Relaxed structures from a DFT study of these cases:
- a Si vacancy with added H near the interface of Si2N2O on Si(001)
- a Si vacancy near the interface of Si2N2O on Si(001)

They can include metastable forms and reference structures, such as a clean host or a free molecule. Learned potentials proposed many of the starting structures, and made any amorphous part.

A periodic cell (H9N50O25Si160, charge +1), relaxed in HSE06:
244
Lattice="11.5491 0 0 0 11.5491 0 -0.0578 0.2343 28.0609" pbc="T T T"
O 7.346 7.48 0.101
N 11.327 0.23 0.17
N 3.506 3.322 0.373
Si 9.503 3.911 0.725
Si 6.545 11.494 0.673
Si 1.381 0.329 0.89
Si 5.101 3.692 0.936
Si 5.885 7.629 0.863
Si 1.362 7.759 0.912
Si 9.704 0.101 0.98
Si 10.478 7.801 1.005
Si 2.082 4.015 1.145
Si 1.895 9.802 2.035
Si 5.821 1.804 2.115
Si 9.626 5.863 2.086
Si 5.964 9.646 2.09
Si 9.534 2.059 2.249
Si 5.587 5.707 2.187
Si 9.759 9.676 2.248
Si 1.677 2.077 2.411
Si 1.927 5.974 2.365
Si 7.646 5.803 3.44
Si 3.9 9.752 3.367
Si 3.812 1.905 3.48
Si 7.634 1.982 3.59
Si 11.479 5.762 3.591
Si 7.788 9.611 3.56
Si 0.095 9.74 3.608
Si 11.365 2.032 3.739
Si 3.83 5.921 3.689
Si 3.84 3.869 4.858
Si 7.678 3.93 4.889
Si 7.688 7.692 4.896
Si -0.01 7.753 4.898
Si 3.871 7.892 4.903
Si 3.834 11.583 4.877
Si 7.705 11.571 4.901
Si 11.517 0.065 5.004
Si 11.485 3.936 5.04
Si 5.75 3.926 6.237
Si 5.765 11.597 6.243
Si 1.931 0.057 6.283
Si 1.936 3.881 6.257
Si 9.55 3.923 6.324
Si 9.611 7.73 6.272
Si 1.926 7.772 6.251
Si 5.777 7.79 6.281
Si 9.584 11.581 6.324
Si 1.93 1.983 7.634
Si 5.772 1.997 7.591
Si 1.946 5.815 7.59
Si 5.746 5.832 7.618
Si 1.901 9.68 7.634
Si 5.775 9.707 7.643
Si 9.588 1.984 7.651
Si 9.596 5.826 7.67
Si 9.583 9.651 7.656
Si -0.009 1.988 8.98
Si 3.856 2.009 8.968
Si 7.665 1.994 8.999
Si 0.019 5.785 8.96
Si 3.831 5.81 8.985
Si 7.662 5.816 9.007
Si -0.019 9.664 8.994
Si 3.837 9.686 8.985
Si 7.674 9.692 9.027
Si 3.855 0.095 10.313
Si 0.007 7.702 10.301
Si 3.833 7.738 10.312
Si 7.66 7.741 10.339
Si 11.521 11.62 10.328
Si 7.692 0.092 10.368
Si 0 3.885 10.38
Si 3.834 3.898 10.378
Si 7.673 3.888 10.399
Si 9.623 7.711 11.625
Si 1.928 0.123 11.658
Si 1.92 7.732 11.668
Si 5.733 7.681 11.68
Si 5.748 11.638 11.708
Si 9.625 11.645 11.72
Si 1.925 3.9 11.787
Si 5.729 3.856 11.773
Si 9.623 3.887 11.754
Si 5.744 9.642 12.931
Si 9.639 9.642 12.932
Si 1.883 9.72 12.917
Si 1.89 1.954 13.133
Si 5.744 5.787 13.11
Si 1.918 5.864 13.111
Si 9.58 5.85 13.057
Si 5.691 1.942 13.153
Si 9.68 1.98 13.164
Si 7.684 9.527 14.193
Si 3.793 9.652 14.227
Si 0.004 9.824 14.276
Si 11.495 5.989 14.391
Si 7.687 1.94 14.511
Si 3.842 5.822 14.505
Si 7.674 5.762 14.459
Si 0.046 2.053 14.708
H 3.357 2.893 15.623
Si 7.695 11.365 15.562
Si 7.617 7.741 15.718
Si 3.762 7.824 15.74
Si -0.027 8.002 15.666
Si 7.806 3.885 15.901
Si 0.032 4.209 15.873
Si 11.445 11.502 15.927
Si 3.843 11.05 16.027
Si 3.777 4.19 16.237
Si 9.556 8.231 16.919
Si 5.967 10.66 16.945
Si 1.82 7.895 17.113
Si 5.67 8.147 17.063
Si 9.373 11.128 17.172
Si 5.898 3.68 17.257
Si 9.732 4.427 17.313
Si 1.771 11.109 17.309
Si 1.79 4.728 17.403
O 9.284 1.003 18.012
N 1.867 9.464 18.012
N 9.098 9.602 18.045
N 1.647 6.37 18.077
N 6.082 2.2 18.274
H 10.051 3.356 18.277
O 5.324 7.236 18.409
O 1.49 3.533 18.509
Si 9.767 6.598 18.481
N 1.94 0.685 18.606
N 6.324 4.694 18.646
Si 6.158 0.513 18.758
N 8.252 7.178 19.084
Si 1.73 2.236 19.438
Si 5.506 5.971 19.44
Si 8.856 1.462 19.5
Si 6.649 3.263 19.525
Si 8.293 8.868 19.483
N 4.852 11.224 19.604
Si 3.314 0.361 19.728
Si 1.092 6.591 19.734
N 10.994 7.056 19.679
Si 1.639 9.472 19.726
N 7.5 0.49 19.89
H 7.889 6.7 19.903
O 6.806 9.406 19.918
N 3.373 2.067 19.968
N 8.251 3.019 19.972
N 4.109 5.139 20.004
O 0.06 9.669 20.048
O 10.134 1.175 20.447
N 2.092 7.934 20.372
N 2.512 10.652 20.62
Si 4.121 3.424 20.676
Si 10.823 8.419 20.744
N 1.341 5.326 20.799
O 6.266 6.493 20.833
Si 5.514 10.026 20.761
N 0.81 2.501 20.945
O 5.711 3.125 20.854
N 9.207 8.812 20.949
Si 2.999 5.484 21.252
N 4.725 8.605 21.436
Si 7.496 0.35 21.608
Si 10.848 2.073 21.6
Si 8.441 3.271 21.69
O 10.05 3.501 21.785
Si 1.341 3.91 21.806
Si 3.079 8.147 21.828
N 3.058 3.891 21.883
N 6.024 11.155 21.992
H 7.699 4.446 22.122
Si 5.901 7.462 22.118
O -0.046 8.208 22.201
Si 2.422 10.794 22.301
N 8.711 10.99 22.352
N 8.046 1.78 22.495
N 3.068 6.595 22.52
Si 8.672 9.308 22.498
O 3.616 0.198 22.719
N 7.154 8.495 22.75
O 1.079 11.445 22.855
N 2.592 9.274 23.004
Si 5.131 0.342 23.23
N 10.754 1.431 23.219
Si 9.142 0.728 23.42
N 5.165 2.052 23.395
H 6.043 2.547 23.446
N 0.799 4.268 23.443
N 5.382 6.397 23.472
H 6.769 8.832 23.632
Si 11.085 8.082 23.764
Si 0.813 1.105 23.901
O 7.944 6.064 23.867
N 9.72 9.134 23.925
N 2.193 2.149 23.967
Si 3.776 5.985 23.999
N 10.526 6.506 23.956
Si 3.865 2.62 24.312
N 3.49 4.33 24.448
Si 11.31 5.107 24.431
Si 6.528 5.985 24.622
Si 1.884 3.703 24.689
Si 2.181 9.365 24.661
Si 9.201 5.947 24.833
N 5.402 11.368 24.822
N 0.87 8.217 24.853
N 8.523 11.584 24.913
N 9.869 4.363 25.026
H 1.749 10.698 24.956
H 5.198 10.428 25.13
O 6.552 4.494 25.253
Si 9.201 10.05 25.291
N 3.205 6.808 25.405
O 0.563 0.726 25.457
O 6.435 7.142 25.767
O 3.436 9.313 25.758
N 0.695 5.516 25.864
Si 1.511 6.984 25.874
N 4.125 2.085 25.974
Si 5.42 0.989 26.073
N 6.864 1.968 26.147
O 8.082 9.205 26.123
O 8.904 6.692 26.245
N 9.794 1.749 26.33
N 1.636 3.238 26.348
O 10.412 10.502 26.283
Si 8.258 0.995 26.378
Si 10.974 0.487 26.547
Si 9.762 3.443 26.454
Si 6.88 3.632 26.613
Si 7.697 7.72 26.607
Si 3.539 7.955 26.658
Si 2.942 2.43 27.155
Si 0.802 4.417 27.264
N 8.375 3.886 27.377
N 1.98 7.665 27.395
O 5.454 11.674 27.462
O 5.79 4.227 27.603
N 10.791 3.994 27.699
O 4.702 8.018 27.739
H 10.019 8.165 27.654
O 2.407 1.01 27.793
N 8.143 0.298 28.008

A periodic cell (H9N50O25Si160, net moment 1 μB), relaxed in HSE06:
244
Lattice="11.5491 0 0 0 11.5491 0 -0.0578 0.2343 28.0609" pbc="T T T"
O 7.344 7.479 0.099
N 11.328 0.229 0.168
N 3.507 3.324 0.369
Si 9.504 3.911 0.727
Si 6.545 11.498 0.675
Si 1.382 0.331 0.891
Si 5.102 3.693 0.938
Si 5.884 7.631 0.862
Si 1.363 7.761 0.91
Si 9.705 0.103 0.98
Si 10.479 7.805 1.006
Si 2.084 4.017 1.143
Si 1.897 9.806 2.033
Si 5.822 1.81 2.12
Si 9.627 5.867 2.087
Si 5.963 9.65 2.089
Si 5.586 5.711 2.189
Si 9.76 9.681 2.249
Si 9.535 2.063 2.252
Si 1.678 2.082 2.411
Si 1.928 5.977 2.364
Si 7.646 5.814 3.442
Si 3.901 9.762 3.368
Si 3.812 1.916 3.484
Si 7.635 1.993 3.594
Si 11.481 5.771 3.592
Si 7.787 9.622 3.559
Si 0.098 9.751 3.607
Si 11.367 2.043 3.741
Si 3.83 5.931 3.691
Si 3.834 0.044 4.88
Si 3.84 3.881 4.863
Si 7.68 3.942 4.894
Si 7.687 7.707 4.896
Si -0.006 7.766 4.896
Si 3.872 7.904 4.905
Si 7.705 11.581 4.903
Si 11.52 0.075 5.005
Si 11.485 3.948 5.045
Si 5.765 0.062 6.247
Si 5.751 3.941 6.242
Si 1.932 0.071 6.288
Si 1.937 3.897 6.264
Si 9.551 3.941 6.33
Si 1.928 7.789 6.255
Si 5.777 7.807 6.284
Si 9.615 7.754 6.265
Si 9.586 11.596 6.324
Si 1.93 1.997 7.64
Si 5.772 2.011 7.597
Si 1.946 5.835 7.595
Si 5.746 5.85 7.622
Si 1.904 9.696 7.642
Si 9.591 1.997 7.653
Si 9.599 5.857 7.663
Si 5.774 9.723 7.651
Si 9.589 9.668 7.659
Si -0.01 2.003 8.985
Si 3.857 2.025 8.976
Si 7.669 2.008 9.001
Si 0.015 5.816 8.96
Si 3.831 5.832 8.992
Si 7.669 5.849 9.002
Si -0.015 9.689 9.002
Si 3.837 9.71 8.998
Si 7.679 9.71 9.029
Si -0.01 0.091 10.345
Si 3.851 0.119 10.334
Si 0.012 7.729 10.312
Si 3.832 7.76 10.322
Si 7.694 0.106 10.373
Si -0.006 3.914 10.368
Si 3.828 3.918 10.381
Si 7.69 3.918 10.379
Si 7.654 7.766 10.351
Si 9.623 7.729 11.631
Si 5.754 0.099 11.716
Si 9.63 0.105 11.722
Si 1.932 0.168 11.695
Si 5.755 3.904 11.736
Si 5.726 7.725 11.7
Si 1.924 7.777 11.685
Si 1.901 3.932 11.77
Si 9.627 3.894 11.754
Si 9.636 9.655 12.945
Si 5.707 9.676 12.98
Si 1.917 9.76 12.951
Si 5.787 2.002 13.097
Si 5.749 5.812 13.102
Si 1.918 5.887 13.099
Si 9.584 5.857 13.052
Si 1.889 2.032 13.157
Si 9.687 1.983 13.176
Si 7.677 9.534 14.202
Si 3.784 9.7 14.335
Si 0.01 9.834 14.277
Si 11.498 5.995 14.389
Si 7.71 1.928 14.515
Si 3.844 5.81 14.49
Si 7.679 5.769 14.452
Si 0.037 2.051 14.701
H 3.913 1.161 15.539
Si 7.649 11.354 15.594
Si 7.608 7.733 15.723
Si 3.769 7.806 15.724
Si -0.018 8.005 15.665
Si 7.798 3.884 15.887
Si 0.02 4.202 15.86
Si 11.457 11.496 15.944
Si 3.827 11.303 16.027
Si 3.786 4.192 16.195
Si 9.557 8.227 16.911
Si 5.889 10.615 16.948
Si 1.837 7.87 17.107
Si 5.666 8.133 17.058
Si 5.884 3.652 17.235
Si 9.367 11.122 17.161
Si 9.722 4.426 17.3
Si 1.823 11.078 17.295
Si 1.788 4.692 17.375
O 9.285 0.997 18.012
N 1.87 9.429 18.014
N 9.101 9.595 18.046
N 1.645 6.337 18.067
N 6.079 2.174 18.262
H 10.036 3.354 18.265
O 5.327 7.229 18.421
O 1.497 3.51 18.499
Si 9.765 6.591 18.469
N 1.929 0.655 18.623
N 6.307 4.666 18.635
Si 6.157 0.477 18.739
N 8.253 7.168 19.083
Si 1.728 2.209 19.428
Si 5.502 5.954 19.428
Si 8.849 1.447 19.494
Si 6.637 3.236 19.511
Si 8.295 8.859 19.476
N 4.853 11.21 19.616
Si 3.311 0.34 19.725
Si 1.093 6.568 19.718
N 10.996 7.042 19.674
Si 1.64 9.45 19.716
N 7.495 0.474 19.888
H 7.891 6.688 19.901
O 6.811 9.39 19.936
N 3.367 2.047 19.975
N 8.241 3.003 19.968
N 4.106 5.122 20.005
O 0.067 9.656 20.061
N 2.091 7.91 20.371
O 10.123 1.163 20.451
N 2.521 10.622 20.624
Si 4.115 3.407 20.67
Si 10.827 8.402 20.738
O 5.705 3.102 20.848
N 1.337 5.311 20.797
O 6.263 6.468 20.831
Si 5.511 10.012 20.76
N 0.804 2.489 20.942
N 9.211 8.798 20.946
Si 2.996 5.469 21.248
N 4.725 8.589 21.44
Si 7.49 0.335 21.602
Si 10.843 2.064 21.595
Si 8.431 3.256 21.68
O 10.04 3.489 21.786
Si 1.338 3.896 21.797
Si 3.075 8.131 21.82
N 3.055 3.876 21.884
N 6.023 11.136 22
H 7.69 4.43 22.121
Si 5.902 7.445 22.108
O 11.501 8.187 22.202
Si 2.421 10.774 22.298
N 8.706 10.976 22.352
N 8.039 1.767 22.493
N 3.065 6.579 22.52
Si 8.672 9.293 22.49
N 7.158 8.473 22.749
O 3.611 11.721 22.744
O 1.078 11.429 22.852
N 2.586 9.254 23.003
Si 5.131 0.324 23.233
N 10.75 1.42 23.215
Si 9.137 0.717 23.413
N 5.164 2.034 23.397
H 6.039 2.536 23.419
N 0.797 4.256 23.443
N 5.381 6.385 23.472
H 6.77 8.81 23.629
Si 11.083 8.072 23.761
Si 0.81 1.091 23.894
O 7.945 6.052 23.871
N 9.72 9.125 23.924
N 2.192 2.134 23.967
Si 3.774 5.973 23.995
N 10.525 6.497 23.96
Si 3.864 2.608 24.307
N 3.488 4.318 24.448
Si 11.31 5.097 24.43
Si 6.526 5.977 24.621
Si 1.883 3.688 24.683
Si 2.179 9.352 24.656
Si 9.201 5.938 24.837
N 5.408 11.359 24.829
N 0.866 8.209 24.855
N 8.524 11.577 24.913
N 9.87 4.354 25.03
H 1.748 10.686 24.954
H 5.194 10.422 25.141
O 6.55 4.488 25.257
Si 9.202 10.043 25.286
N 3.204 6.796 25.405
O 0.561 0.716 25.453
O 6.435 7.135 25.766
O 3.435 9.304 25.754
N 0.689 5.513 25.867
Si 1.51 6.977 25.874
N 4.125 2.08 25.973
Si 5.42 0.986 26.073
N 6.866 1.964 26.148
O 8.083 9.199 26.122
O 8.903 6.685 26.248
N 9.794 1.743 26.332
N 1.635 3.234 26.346
O 10.41 10.496 26.284
Si 8.258 0.989 26.376
Si 10.974 0.48 26.544
Si 9.763 3.435 26.457
Si 6.881 3.627 26.614
Si 7.696 7.714 26.606
Si 3.539 7.947 26.655
Si 2.943 2.43 27.152
Si 0.802 4.413 27.262
N 8.376 3.881 27.38
N 1.98 7.66 27.394
O 5.451 11.678 27.466
O 5.794 4.225 27.606
N 10.792 3.988 27.702
O 4.702 8.015 27.736
H 10.018 8.169 27.655
O 2.408 1.012 27.794
N 8.143 0.297 28.009

A periodic cell (H9N50O25Si160, charge -1), relaxed in HSE06:
244
Lattice="11.5491 0 0 0 11.5491 0 -0.0578 0.2343 28.0609" pbc="T T T"
O 7.341 7.489 0.093
N 11.33 0.229 0.163
N 3.509 3.326 0.368
Si 9.507 3.912 0.732
Si 6.546 11.501 0.676
Si 1.383 0.332 0.889
Si 5.103 3.694 0.943
Si 5.884 7.635 0.863
Si 1.366 7.763 0.912
Si 9.707 0.104 0.977
Si 10.482 7.806 1.01
Si 2.085 4.018 1.143
Si 1.901 9.808 2.036
Si 5.827 1.811 2.125
Si 9.632 5.867 2.091
Si 5.968 9.652 2.094
Si 5.592 5.714 2.193
Si 9.764 9.684 2.25
Si 9.539 2.062 2.254
Si 1.681 2.082 2.412
Si 1.932 5.978 2.366
Si 3.904 9.763 3.375
Si 3.816 1.917 3.49
Si 7.655 5.816 3.452
Si 7.642 1.993 3.6
Si 11.486 5.773 3.598
Si 7.795 9.623 3.566
Si 0.1 9.753 3.612
Si 11.371 2.043 3.745
Si 3.834 5.933 3.695
Si 3.84 0.045 4.888
Si 3.847 3.884 4.87
Si 7.69 3.942 4.903
Si 7.704 7.709 4.91
Si -0.002 7.768 4.903
Si 3.878 7.904 4.913
Si 7.715 11.582 4.913
Si 11.525 0.076 5.013
Si 11.491 3.949 5.05
Si 5.76 3.942 6.248
Si 1.937 0.073 6.296
Si 5.774 0.063 6.253
Si 1.942 3.897 6.271
Si 9.562 3.941 6.343
Si 1.93 7.791 6.262
Si 5.789 7.809 6.288
Si 9.63 7.753 6.293
Si 9.596 11.596 6.339
Si 1.94 1.999 7.649
Si 5.782 2.013 7.604
Si 1.95 5.836 7.603
Si 5.76 5.854 7.627
Si 9.605 1.998 7.67
Si 9.614 5.849 7.691
Si 1.908 9.697 7.65
Si 5.786 9.723 7.656
Si 9.607 9.675 7.687
Si 0.007 2.005 9.005
Si 3.868 2.028 8.983
Si 7.679 2.007 9.01
Si 0.034 5.806 8.993
Si 3.841 5.841 8.987
Si 7.675 5.839 9.022
Si 0.006 9.707 9.039
Si 3.845 9.707 8.995
Si 7.687 9.707 9.044
Si 3.865 0.109 10.328
Si 0.023 7.732 10.33
Si 3.839 7.763 10.327
Si 0.033 0.116 10.397
Si 7.707 0.104 10.383
Si 0.025 3.898 10.413
Si 3.843 3.936 10.373
Si 7.687 3.907 10.404
Si 7.655 7.76 10.367
Si 9.628 7.726 11.643
Si 5.764 0.103 11.709
Si 9.642 0.116 11.736
Si 1.994 0.229 11.749
Si 5.725 7.705 11.717
Si 1.936 7.788 11.699
Si 1.954 3.934 11.807
Si 5.743 3.875 11.755
Si 9.632 3.884 11.77
Si 5.71 9.673 12.97
Si 9.644 9.659 12.951
Si 1.936 9.784 12.951
Si 5.533 1.97 13.124
Si 5.715 5.787 13.125
Si 1.951 5.903 13.118
Si 9.584 5.851 13.064
Si 9.672 1.982 13.204
Si 2.191 2.088 13.279
Si 7.677 9.528 14.199
Si 3.797 9.692 14.34
Si 0.025 9.839 14.278
Si 7.666 5.749 14.449
Si 11.51 5.988 14.386
Si 7.609 1.927 14.484
Si 3.834 5.753 14.563
Si 0.117 2.068 14.685
H 3.947 1.165 15.583
Si 7.635 11.358 15.58
Si 7.608 7.72 15.714
Si 3.778 7.79 15.712
Si -0.004 8.002 15.659
Si 7.746 3.865 15.891
Si 0.045 4.201 15.868
Si 11.471 11.513 15.933
Si 3.64 3.893 16.028
Si 3.843 11.294 16.027
Si 9.562 8.228 16.894
Si 5.897 10.595 16.945
Si 5.665 8.126 17.049
Si 1.854 7.867 17.105
Si 9.365 11.127 17.139
Si 5.776 3.645 17.186
Si 9.71 4.412 17.269
Si 1.83 11.078 17.287
Si 1.85 4.686 17.352
O 9.276 0.998 17.998
N 1.874 9.431 18.014
N 9.099 9.598 18.032
N 1.667 6.341 18.067
N 6.05 2.162 18.243
H 10.028 3.362 18.258
Si 9.761 6.585 18.447
O 5.322 7.242 18.427
O 1.494 3.531 18.514
N 1.926 0.658 18.619
N 6.254 4.659 18.6
Si 6.144 0.476 18.721
N 8.252 7.169 19.071
Si 1.724 2.218 19.414
Si 5.483 5.951 19.409
Si 8.832 1.454 19.474
Si 6.61 3.238 19.469
Si 8.293 8.86 19.458
N 4.844 11.209 19.611
Si 3.304 0.345 19.718
Si 1.093 6.566 19.701
N 10.994 7.041 19.659
Si 1.641 9.451 19.711
N 7.485 0.474 19.875
N 8.216 3.009 19.944
H 7.884 6.688 19.885
O 6.811 9.389 19.937
N 3.356 2.049 19.982
N 4.09 5.132 20.011
O 0.068 9.658 20.062
O 10.103 1.175 20.441
N 2.086 7.912 20.373
N 2.519 10.626 20.624
Si 4.105 3.416 20.661
Si 10.826 8.397 20.724
Si 5.505 10.012 20.747
O 5.695 3.109 20.828
N 1.324 5.322 20.805
O 6.254 6.461 20.819
N 0.793 2.493 20.939
N 9.211 8.801 20.933
Si 2.982 5.475 21.251
N 4.721 8.59 21.438
Si 7.481 0.337 21.586
Si 10.827 2.076 21.579
Si 8.407 3.259 21.654
O 10.016 3.495 21.773
Si 1.329 3.9 21.788
Si 3.07 8.133 21.816
N 3.045 3.879 21.884
N 6.016 11.135 21.993
H 7.667 4.428 22.107
Si 5.899 7.442 22.091
O 11.493 8.181 22.194
Si 2.416 10.776 22.294
N 8.695 10.979 22.345
N 8.025 1.77 22.479
N 3.057 6.584 22.525
Si 8.669 9.294 22.473
N 7.16 8.465 22.738
O 3.604 11.715 22.765
O 1.071 11.429 22.852
N 2.579 9.255 23.001
Si 5.13 0.322 23.229
N 10.74 1.427 23.203
Si 9.127 0.724 23.398
N 5.16 2.032 23.393
H 6.031 2.542 23.384
N 0.79 4.257 23.444
N 5.378 6.385 23.466
H 6.775 8.795 23.622
Si 11.08 8.074 23.752
Si 0.8 1.097 23.881
O 7.943 6.052 23.87
N 9.718 9.13 23.914
N 2.187 2.135 23.965
Si 3.772 5.975 23.991
N 10.522 6.499 23.964
Si 3.86 2.608 24.298
N 3.486 4.319 24.447
Si 11.309 5.1 24.432
Si 6.523 5.981 24.616
Si 1.881 3.688 24.676
Si 2.175 9.355 24.652
Si 9.198 5.94 24.837
N 5.416 11.362 24.828
N 0.863 8.211 24.852
N 8.524 11.586 24.906
N 9.868 4.358 25.035
H 1.742 10.686 24.958
H 5.204 10.425 25.14
O 6.549 4.496 25.262
Si 9.2 10.05 25.274
O 0.552 0.723 25.443
N 3.203 6.795 25.407
O 6.431 7.143 25.76
O 3.433 9.304 25.751
N 0.683 5.519 25.872
Si 1.507 6.981 25.872
N 4.123 2.081 25.968
Si 5.421 0.991 26.069
N 6.867 1.97 26.148
O 8.082 9.205 26.113
O 8.898 6.69 26.248
N 9.792 1.747 26.335
N 1.635 3.239 26.344
O 10.406 10.499 26.278
Si 8.258 0.992 26.372
Si 10.972 0.483 26.539
Si 9.763 3.439 26.461
Si 6.882 3.632 26.616
Si 7.693 7.722 26.599
Si 3.537 7.948 26.653
Si 2.944 2.434 27.149
Si 0.803 4.417 27.262
N 8.377 3.885 27.384
N 1.978 7.665 27.393
O 5.452 11.685 27.466
O 5.795 4.227 27.61
N 10.794 3.989 27.705
O 4.699 8.018 27.738
H 10.021 8.168 27.658
O 2.408 1.015 27.791
N 8.143 0.299 28.006

A periodic cell (H9N50O25Si160, charge -2, net moment 1 μB), relaxed in HSE06:
244
Lattice="11.5491 0 0 0 11.5491 0 -0.0578 0.2343 28.0609" pbc="T T T"
O 7.339 7.49 0.091
N 11.327 0.229 0.16
N 3.507 3.325 0.363
Si 9.506 3.91 0.732
Si 6.542 11.502 0.674
Si 1.381 0.332 0.888
Si 5.1 3.692 0.941
Si 5.88 7.635 0.86
Si 1.363 7.761 0.912
Si 9.704 0.103 0.976
Si 10.478 7.804 1.01
Si 2.083 4.015 1.142
Si 1.896 9.807 2.036
Si 5.822 1.81 2.125
Si 9.628 5.865 2.092
Si 5.961 9.652 2.091
Si 5.585 5.713 2.19
Si 9.535 2.059 2.255
Si 9.759 9.682 2.25
Si 1.677 2.08 2.412
Si 1.928 5.975 2.365
Si 7.646 5.812 3.448
Si 3.899 9.761 3.376
Si 3.811 1.914 3.492
Si 7.636 1.991 3.601
Si 11.483 5.77 3.599
Si 7.787 9.621 3.564
Si 0.096 9.751 3.613
Si 11.368 2.04 3.747
Si 3.829 5.93 3.696
Si 3.833 0.042 4.891
Si 3.84 3.881 4.873
Si 7.68 3.94 4.904
Si 7.689 7.705 4.905
Si -0.006 7.765 4.904
Si 3.872 7.901 4.915
Si 7.706 11.579 4.913
Si 11.519 0.073 5.016
Si 11.485 3.946 5.053
Si 1.931 0.07 6.302
Si 5.766 0.06 6.259
Si 1.936 3.893 6.277
Si 5.752 3.937 6.254
Si 9.552 3.938 6.343
Si 9.616 7.748 6.28
Si 1.927 7.786 6.268
Si 5.779 7.804 6.294
Si 9.586 11.592 6.339
Si 5.771 2.009 7.613
Si 1.946 5.831 7.611
Si 5.748 5.847 7.637
Si 1.933 1.995 7.658
Si 9.592 1.996 7.67
Si 9.601 5.851 7.683
Si 1.903 9.693 7.657
Si 5.775 9.719 7.664
Si 9.589 9.661 7.675
Si -0.008 2 9.004
Si 3.859 2.022 8.998
Si 7.67 2.005 9.018
Si 0.018 5.801 8.985
Si 3.833 5.822 9.008
Si 7.669 5.835 9.024
Si -0.016 9.69 9.022
Si 3.838 9.711 9.013
Si 7.678 9.709 9.048
Si 0.016 7.723 10.328
Si 3.832 7.756 10.333
Si 0.006 0.09 10.37
Si 3.855 0.113 10.357
Si 7.681 0.102 10.395
Si 0.018 3.901 10.406
Si 3.836 3.917 10.408
Si 7.672 3.909 10.412
Si 7.646 7.758 10.367
Si 9.621 7.721 11.643
Si 9.63 0.117 11.729
Si 1.939 0.221 11.725
Si 5.756 0.155 11.749
Si 5.719 7.708 11.726
Si 1.928 7.766 11.706
Si 5.749 3.843 11.784
Si 1.923 3.885 11.818
Si 9.627 3.876 11.765
Si 9.634 9.659 12.946
Si 1.922 9.777 12.934
Si 5.703 9.692 12.962
Si 5.711 5.781 13.123
Si 9.582 5.845 13.06
Si 1.952 5.868 13.118
Si 5.518 1.991 13.232
Si 9.677 1.977 13.211
Si 2.135 2.028 13.282
Si 7.668 9.537 14.197
Si 3.785 9.698 14.329
Si 0.018 9.833 14.272
Si 7.637 1.94 14.448
Si 7.664 5.749 14.448
Si 11.51 5.977 14.383
Si 0.091 2.061 14.649
Si 3.837 5.738 14.575
H 3.896 1.182 15.564
Si 7.64 11.378 15.568
Si 7.603 7.726 15.707
Si 3.774 7.791 15.694
Si -0.009 7.996 15.651
Si 7.76 3.862 15.884
Si 0.055 4.187 15.86
Si 11.462 11.517 15.92
Si 3.683 3.874 16.041
Si 3.824 11.31 16.006
Si 9.558 8.229 16.886
Si 5.888 10.618 16.923
Si 5.658 8.139 17.038
Si 1.854 7.866 17.093
Si 9.366 11.128 17.128
Si 5.789 3.684 17.184
Si 9.722 4.416 17.258
Si 1.877 4.678 17.332
Si 1.824 11.079 17.273
O 9.285 0.997 17.999
N 1.87 9.432 18.009
N 9.101 9.599 18.032
N 1.672 6.342 18.058
N 6.058 2.181 18.247
H 10.027 3.374 18.263
Si 9.762 6.584 18.435
O 5.325 7.257 18.427
O 1.499 3.538 18.514
N 1.927 0.66 18.613
N 6.286 4.679 18.615
Si 6.145 0.492 18.707
N 8.258 7.169 19.073
Si 1.729 2.222 19.402
Si 5.493 5.963 19.404
Si 8.297 8.861 19.45
Si 8.836 1.455 19.469
Si 6.62 3.25 19.469
N 4.849 11.216 19.605
Si 3.306 0.349 19.706
Si 1.096 6.568 19.684
N 10.998 7.045 19.652
Si 1.643 9.454 19.701
N 7.487 0.477 19.871
H 7.896 6.687 19.887
O 6.816 9.39 19.941
N 3.359 2.052 19.98
N 8.223 3.009 19.95
N 4.099 5.139 20.007
O 0.073 9.663 20.07
O 10.103 1.176 20.445
N 2.09 7.915 20.367
N 2.525 10.628 20.619
Si 4.11 3.422 20.651
Si 10.829 8.397 20.717
Si 5.506 10.02 20.736
O 5.7 3.117 20.83
N 1.327 5.329 20.799
O 6.254 6.473 20.822
N 0.796 2.497 20.936
N 9.215 8.802 20.931
Si 2.987 5.481 21.241
N 4.721 8.601 21.44
Si 7.483 0.341 21.578
Si 10.832 2.079 21.576
Si 8.412 3.259 21.654
O 10.021 3.497 21.781
Si 1.333 3.906 21.777
Si 3.07 8.137 21.807
N 3.049 3.885 21.877
N 6.018 11.139 21.989
H 7.674 4.43 22.109
Si 5.899 7.453 22.089
O 11.493 8.176 22.191
Si 2.417 10.778 22.287
N 8.695 10.981 22.343
N 8.025 1.772 22.481
N 3.06 6.588 22.519
Si 8.671 9.297 22.467
N 7.163 8.469 22.742
O 1.074 11.431 22.848
O 3.604 11.71 22.775
N 2.574 9.256 22.995
Si 5.133 0.321 23.225
N 10.742 1.428 23.202
Si 9.127 0.726 23.394
N 5.163 2.031 23.394
H 6.028 2.547 23.355
N 0.794 4.263 23.439
N 5.378 6.392 23.467
H 6.777 8.805 23.622
Si 11.08 8.073 23.747
Si 0.8 1.099 23.877
O 7.944 6.052 23.871
N 9.719 9.131 23.91
N 2.189 2.136 23.962
Si 3.771 5.979 23.983
N 10.521 6.499 23.964
Si 3.861 2.611 24.293
N 3.488 4.321 24.443
Si 11.31 5.1 24.429
Si 6.522 5.985 24.614
Si 2.172 9.355 24.644
Si 1.883 3.689 24.669
Si 9.199 5.939 24.837
N 0.861 8.21 24.849
N 5.42 11.363 24.826
N 8.525 11.585 24.904
N 9.869 4.357 25.033
H 1.735 10.683 24.956
H 5.198 10.428 25.139
O 6.547 4.5 25.262
Si 9.202 10.05 25.269
O 0.552 0.726 25.441
N 3.2 6.795 25.403
O 3.431 9.305 25.745
O 6.434 7.146 25.759
N 0.679 5.522 25.873
Si 1.505 6.982 25.87
N 4.122 2.082 25.964
Si 5.421 0.993 26.064
N 6.867 1.971 26.145
O 8.087 9.204 26.113
O 8.898 6.688 26.248
N 9.791 1.747 26.333
N 1.635 3.242 26.338
O 10.409 10.5 26.274
Si 8.257 0.991 26.369
Si 10.972 0.484 26.537
Si 9.762 3.439 26.459
Si 6.882 3.633 26.614
Si 7.695 7.723 26.599
Si 3.534 7.949 26.648
Si 2.941 2.435 27.144
Si 0.802 4.417 27.26
N 8.377 3.886 27.381
N 1.977 7.667 27.39
O 5.449 11.688 27.461
O 5.794 4.223 27.608
N 10.793 3.987 27.703
O 4.699 8.019 27.73
H 10.018 8.168 27.658
O 2.403 1.017 27.786
N 8.14 0.298 28.003
